DFT results

AsHfMo in Pnma, no. 62 by r2SCAN meta-GGA → G 82 GPa, Young's modulus of elasticity 215 GPa
AsHgK in P63/mmc, no. 194 by r2SCAN+rVV10 → G 19.9 GPa, Young's modulus of elasticity 49.3 GPa
BHoNbS in P63mc, no. 186 by DFT (PBE) → G 92 GPa, Young's modulus of elasticity 224 GPa
BCoW3 in Cmcm, no. 63, no spin by r2SCAN meta-GGA → G 108 GPa, Young's modulus of elasticity 290 GPa
CsMn2P2 in I4/mmm, no. 139 by r2SCAN meta-GGA → G 23 GPa, Young's modulus of elasticity 54 GPa
Pt3RhZn4 in Im-3m, no. 229 by DFT (PBE) → G 59.4 GPa, Young's modulus of elasticity 160 GPa
CRe2W in P-6m2, no. 187 by r2SCAN meta-GGA → G 152.5 GPa, Young's modulus of elasticity 403 GPa
γ-FeHO2 in Cmc21, no. 36 by r2SCAN+U → G 51 GPa, Young's modulus of elasticity 130 GPa
BiFeO3 in R3m, no. 160 by r2SCAN+U → G 33 GPa, Young's modulus of elasticity 90 GPa
AgCuK2O4 in Immm, no. 71 by r2SCAN meta-GGA → G 17 GPa, Young's modulus of elasticity 43 GPa
K2NaTlBi2 in Ibam by r2SCAN+rVV10 → G 9 GPa, Young's modulus of elasticity 24 GPa
CdTi2SnO6 in R-3 by r2SCAN meta-GGA → G 26 GPa, Young's modulus of elasticity 64 GPa
BCuNi2 in Cmcm, no. 63 by r2SCAN meta-GGA → G 70 GPa, Young's modulus of elasticity 191 GPa
ordered Ga0.5Al0.5PO4 in C2, no. 5 by r2SCAN meta-GGA → G 27.3 GPa, Young's modulus of elasticity 51 GPa
Co3SiZr2 in P63/mmc, no. 194 by r2SCAN meta-GGA → G 91 GPa, Young's modulus of elasticity 237 GPa
GeSiV in P3212, no. 153 by r2SCAN meta-GGA → G 138 GPa, Young's modulus of elasticity 323 GPa
CrO6TaTi in P42nm, no. 102 by r2SCAN+U → G 114 GPa, Young's modulus of elasticity 295 GPa
SrZrTiO5 in Pmn21 by r2SCAN meta-GGA → G 59 GPa, Young's modulus of elasticity 154 GPa
CdNa2S4Sn in I-4, no. 82 by r2SCAN meta-GGA → G 9 GPa, Young's modulus of elasticity 24 GPa
CaY3Au6 in P4/mmm by r2SCAN meta-GGA → G 32 GPa, Young's modulus of elasticity 86 GPa
AuBiK2 in Cmcm, no. 63 by r2SCAN+rVV10 → G 8 GPa, Young's modulus of elasticity 21 GPa
C3Mo2Re2 in P63/mmc, no. 194 by DFT (PBE) → G 247 GPa, Young's modulus of elasticity 606 GPa
Ga6Ir7Y4 in Im-3m, no. 229 by DFT (PBE) → G 69.6 GPa, Young's modulus of elasticity 180 GPa
Mg2Ni3Si Laves phase by r2SCAN meta-GGA → G 83 GPa, Young's modulus of elasticity 208 GPa
lambda-MnO2 by r2SCAN+U → G 75.4 GPa, Young's modulus of elasticity 185 GPa
bytízite (Cu3SbSe3) by r2SCAN+rVV10 → G 22 GPa, Young's modulus of elasticity 60 GPa
Cr2O3 in R-3c by r2SCAN+U → G 120.4 GPa, Young's modulus of elasticity 308 GPa [experimental value: shear modulus 123.2 GPa (α-Al2O3 type (trigonal), single crystal, 293 K, Hill average, ultrasonic pulse), Young's modulus 276 GPa (possibly elevated)]
Hf2Pd in I4/mmm, no. 139 by DFT (PBE) → G 55 GPa, Young's modulus of elasticity 146 GPa
H6LaLiRb2 in Fm-3m, no. 225, no spin by r2SCAN meta-GGA → G 9.1 GPa, Young's modulus of elasticity 23.3 GPa
Au2Ho in I4/mmm, no. 139 by DFT (PBE) → G 39.3 GPa, Young's modulus of elasticity 104 GPa
GeH2MgO4 in Pm, no. 6 by r2SCAN+rVV10 → G 106 GPa, Young's modulus of elasticity 257 GPa
InY2 in P63/mmc, no. 194 by DFT (PBE) → G 25.6 GPa, Young's modulus of elasticity 66 GPa